First-principles data

An O atom (bonded to 3 Ga; 3.31 Å from the defect) at an O vacancy (charge +2; the missing O was bonded to 3 Ga; nearest metals Ga at 2.2 Å, Ga at 2.6 Å, Ga at 2.9 Å, Ga at 3.1 Å and Ga at 3.1 Å) in amorphous In-Ga-O with In:Ga = 1:5 was studied in LAK on r2SCAN geometries (remark: such values missed their lab check; a learned potential made the glass), where its ¹⁷O quadrupolar coupling constant C_Q equals 4.82 MHz.
Within r²SCAN, an O atom (bonded to 4 Zn; 3.59 Å from the defect) at an O vacancy (charge 0; the missing O was bonded to 2 In and 2 Zn; nearest metals In at 1.5 Å, In at 2.0 Å, Zn at 2.5 Å, Zn at 2.9 Å and Zn at 3.0 Å) in amorphous In-Zn-O with In:Zn = 1:3 (remark: such values missed their lab check; a learned potential made the glass; includes a lasting rearrangement of the glass) is found to have a ¹⁷O quadrupolar coupling constant C_Q of 1.95 MHz and a quadrupole asymmetry parameter η of 0.68.
Within r²SCAN, an O atom (bonded to 2 Ga and 2 Zn; 3.26 Å from the defect) at interstitial H (charge +1; as a hydroxyl; nearest metals Zn at 2.3 Å, Ga at 2.5 Å, Ga at 2.6 Å, Zn at 2.7 Å and Ga at 3.1 Å) in a-InGaZnO (In:Ga:Zn = 1:3:6) (remark: such values missed their lab check; a learned potential made the glass) is found to have a ¹⁷O quadrupolar coupling constant C_Q of -4.03 MHz and a quadrupole asymmetry parameter η of 0.34.
An O atom (bonded to 2 In and 1 Ga; 3.99 Å from the defect) at an O vacancy holding one H (charge -1; as H on metal; the missing O was bonded to 1 In, 1 Ga and 1 Zn; nearest metals Ga at 1.5 Å, In at 1.8 Å, Zn at 2.1 Å, In at 3.6 Å and In at 3.6 Å) in amorphous In-Ga-Zn oxide (In:Ga:Zn = 2:1:1) was studied in HSE06 on r2SCAN geometries (remark: such values missed their lab check; a learned potential made the glass; it may ionize in a larger cell; metals trap two of the electrons, and in HSE06 such forms are almost never as stable as charge +1), where its ¹⁷O quadrupolar coupling constant C_Q equals 5.35 MHz.
An O atom (bonded to 2 In and 2 Ga; 3.43 Å from the defect) at interstitial H (charge +1; as a hydroxyl; nearest metals Ga at 2.6 Å, In at 2.7 Å, In at 2.8 Å, In at 2.8 Å and Ga at 3.1 Å) in amorphous In-Ga-O with In:Ga = 2:1 was studied in HSE06 on r2SCAN geometries (remark: such values missed their lab check; a learned potential made the glass; the sign means little, as η is near 1), where its ¹⁷O quadrupolar coupling constant C_Q equals 1.65 MHz.
Within HSE06 on r2SCAN geometries, an O atom (bonded to 2 In and 1 Zn; to 3 In and 1 Zn without the defect; 3.85 Å from the defect) at interstitial H (charge +1; as a hydroxyl; nearest metals Zn at 2.4 Å, Zn at 2.5 Å, Zn at 2.5 Å, In at 2.6 Å and Zn at 2.6 Å) in amorphous In-Zn-O with In:Zn = 1:2 (remark: such values missed their lab check; a learned potential made the glass; the sign means little, as η is near 1) is found to have a ¹⁷O quadrupolar coupling constant C_Q of 2.29 MHz.
Within LAK on r2SCAN geometries, an O atom (neighbours Zn at 1.92 Å (which has 4 O), Zn at 1.95 Å (4 O), Zn at 2.05 Å (3 O), Zn at 2.05 Å (4 O); 3.59 Å from the defect) at an O vacancy holding one H (charge -1; as H on metal; the missing O was bonded to 4 Zn; nearest metals Zn at 1.9 Å, Zn at 2.0 Å, Zn at 2.1 Å, Zn at 2.2 Å and Zn at 3.4 Å) in amorphous Ga-Zn oxide (Ga:Zn = 1:5) (remark: such values missed their lab check; a learned potential made the glass; it may ionize in a larger cell; metals trap two of the electrons, and in HSE06 such forms are almost never as stable as charge +1) is found to have a ¹⁷O quadrupolar coupling constant C_Q of -2.56 MHz and a quadrupole asymmetry parameter η of 0.56.
Within HSE06 on r2SCAN geometries, an O atom (bonded to 4 Zn at 1.93 to 2.26 Å) in amorphous Ga-Zn-O with Ga:Zn = 1:2 (melt-quench model no. 4, without defects) (remark: such values missed their lab check; a learned potential made the glass) is found to have a ¹⁷O quadrupolar coupling constant C_Q of 3.92 MHz.
Within HSE06 on r2SCAN geometries, an O atom (neighbours Ga at 1.84 Å (which has 4 O), Ga at 1.85 Å (4 O), Ga at 2.03 Å (5 O); 2.85 Å from the defect) at interstitial H (charge -1; as H on metal; nearest metals Ga at 1.5 Å, Ga at 2.6 Å, Ga at 2.8 Å, Ga at 3.4 Å and Zn at 3.4 Å) in a-InGaZnO (In:Ga:Zn = 1:2:1) (remark: such values missed their lab check; a learned potential made the glass; usually not the lowest form at this charge; includes a lasting rearrangement of the glass) is found to have a ¹⁷O quadrupolar coupling constant C_Q of 6.78 MHz and a quadrupole asymmetry parameter η of 0.35.
Within HSE06 on r2SCAN geometries, an O atom (bonded to 3 In and 1 Ga at 1.99 to 2.38 Å) in amorphous In-Ga-O with In:Ga = 1:1 (melt-quench model no. 8, without defects) (remark: such values missed their lab check; a learned potential made the glass) is found to have a ¹⁷O quadrupolar coupling constant C_Q of 1.59 MHz.
An O atom (bonded to 2 Ga and 1 Zn; 3.11 Å from the defect) at interstitial H (charge -1; as a hydroxyl; nearest metals Ga at 2.5 Å, Ga at 2.7 Å, Ga at 3.1 Å, Ga at 3.3 Å and Ga at 3.3 Å) in amorphous Ga-Zn-O with Ga:Zn = 2:1 was studied in HSE06 on r2SCAN geometries (remark: such values missed their lab check; a learned potential made the glass; metals trap two of the electrons; includes a lasting rearrangement of the glass), where its ¹⁷O quadrupolar coupling constant C_Q equals 4.42 MHz.
An O atom (bonded to 3 In and 1 Zn; 3.42 Å from the defect) at an O vacancy with one H 2.6 Å away (charge -1; as H on metal; the missing O was bonded to 3 In and 1 Zn; the metals nearest to the vacant site are Ga at 1.7 Å, In at 1.7 Å, In at 2.5 Å, In at 2.9 Å and Zn at 3.2 Å) in a-InGaZnO (In:Ga:Zn = 4:1:1) was studied in HSE06 on r2SCAN geometries (remark: such values missed their lab check; a learned potential made the glass; metals trap two of the electrons, and in HSE06 such forms are almost never as stable as charge +1), where its ¹⁷O quadrupolar coupling constant C_Q equals 2.22 MHz.